First-principles data

Cd2LaSbO6 (R-3) was studied in MACE-MPA-0 (machine-learned potential), where its formation energy equals -1.97 eV/atom.
LaLuSc2O6 (P4/mmm, tetragonal) was studied in DFT-PBEsol, where its volume equals 12.7 Å³/atom.
Within DFT-PBEsol, Co2RuSi6 (P-3m1, trigonal) is found to have a formation energy of -0.48 eV/atom.
TlCr3F10 (Fm-3m, cubic) was studied in PBE+U, where its magnetic moment equals 0.64 μB/atom.
Within PET-MAD-S 1.6 (machine-learned potential), GaAl2As3 (I-4m2, tetragonal) is found to have a shear modulus (Hill average) of 39.85 GPa, a Young's modulus (Hill average) of 99.70 GPa, a Poisson's ratio (Hill average) of 0.251, a Vickers hardness (empirical estimate) of 6.017 GPa, a longitudinal speed of sound in a polycrystal of 5.335 km/s and a transverse speed of sound in a polycrystal of 3.076 km/s.
Ga3AlO6 (Cm, monoclinic) (-1% uniaxial strain parallel to [001]) was studied in DFT-PBEsol, where its energy relative to the unstrained cell equals 0.794 meV/atom and its uniaxial stress, positive in tension equals -2.323 GPa.
Within DFT-PBE, 2H-silicon carbide (initially wurtzite) is found to have a lowest optical phonon at the zone centre (negative if imaginary) of 257.1 cm⁻¹ and a mean electronic relative permittivity of 7.078. As measured, SiC (P63mc) has an electronic permittivity of 6.51 (2H, in the basal plane).
Fe7Ge4 (P-6m2) was studied in DFT-PBE, where its density of states within about 0.4 eV of the Fermi level equals 0.834 states/eV per atom, its spin polarisation near the Fermi level equals -32.43 % and its largest spin moment on one atom equals 2.365 μB.